Crystal, Space group, System, Method, Remark, Surface energy [J/m^2]
trigonal Sn3SeTe2(11-20) surface, P-3m1, 8.7 Å film, PET-OMat-S (machine-learned potential), -, 0.17
B1 AgBr(001) surface, -, 11.7 Å film, LDA, doubtful: it includes the strain energy of another functional's geometry, 0.32
cubic LiPdAgIn(110) surface, F-43m, 9.0 Å film, PBEsol, -, 1.09
Pd2Ni3, C2/m, "(100) surface, 7.3 Å film", EAM (force field), -, 1.84
hcp Ru(0001) surface, P6_3/mmc, 10.6 Å film, PBEsol, -, 3.05
tetragonal WPt(101) surface, P4/mmm, 11.4 Å film, optB88-vdW, -, 2.50
trigonal TaWN2(11-20) surface, P3m1, 9.1 Å film, PET-OMAD-S (machine-learned potential), -, 1.42
wurtzite CdTe, P63mc, "(11-20) surface, 13.8 Å film", PBE+D3(BJ), doubtful: it includes the strain energy of another functional's geometry, 0.35
hexagonal TaCrC2(11-20) surface, P-6m2, 7.2 Å film, PET-OMAD-S (machine-learned potential), -, 1.50
fluorite-type AuIn2(111) surface, -, 15.5 Å film, PET-MAD-S 1.6 (machine-learned potential), -, 0.62
hexagonal ReFe3(0001) surface, P6_3/mmc, 4.0 Å film, r2SCAN, doubtful: it includes the strain energy of another functional's geometry, 2.51
rhombohedral NbMn(10-10) surface, R-3m, 5.2 Å film, PET-OMat-S (machine-learned potential), -, 1.45
Pd3Ag, I4/mmm, "(100) surface, 7.8 Å film", r2SCAN, -, 1.55
rhombohedral Cr2Te3(11-20) surface, R-3, 10.2 Å film, PET-OMat-S (machine-learned potential), -, 0.49
Si2CGe, Cm, "(010) surface, 3.5 Å film", PBEsol, -, 0.67
orthorhombic AgCuAu2Sn2(100) surface, Immm, 4.1 Å film, PW91, doubtful: it includes the strain energy of another functional's geometry, 0.78